Simulation summary

[r2SCAN] La3NiPt2Sn3 (space group P-62m): formation energy from the elements = -1.02 eV per atom
[MACE-MPA-0 (machine-learned potential)] Li2Na3O5Sb (space group Cm): formation energy from the elements = -1.76 eV per atom
[LDA] Ca2N2S (space group C2/c) (remark: doubtful: it includes the strain energy of another functional's geometry): formation energy from the elements = -1.41 eV per atom
[HSE06] Au6NiPd (space group I4/mmm) (remark: doubtful: it includes the strain energy of another functional's geometry): formation energy from the elements = 0.03 eV per atom
[HSE06] BaMnO6SrZr (space group F-43m) (remark: not the ground state): formation energy from the elements = -2.84 eV per atom
[HSE06] CoO6Sr2V (space group Fm-3m) (remark: doubtful: it includes the strain energy of another functional's geometry): formation energy from the elements = -2.45 eV per atom
[vdW-DF2] Hf5SSe8Te (space group Cm) (remark: doubtful: it includes the strain energy of another functional's geometry): formation energy from the elements = -1.28 eV per atom
[TM] TiSnSe4 (space group C2/m), sheet, 1 layer (remark: doubtful: it includes the strain energy of another functional's geometry): formation energy from the elements = -0.69 eV per atom
[MS2] Cd2PbSSe3Zn (space group Pm) (remark: doubtful: it includes the strain energy of another functional's geometry): formation energy from the elements = -0.50 eV per atom
[r2SCAN+rVV10] NbRhNi2 (space group Pmmn): formation energy from the elements = -0.38 eV per atom
[r2SCAN+D3(BJ)] 4Ha-tantalum diselenide: formation energy from the elements = -0.93 eV per atom
[PET-OMat-S (machine-learned potential)] Ga5RhZr3 (space group P-62m): formation energy from the elements = -0.66 eV per atom